{"compound": "TaNi₄Al₃", "space_group": "Im3̄m", "method": "r2SCAN", "heat of formation [eV per atom]": -0.48}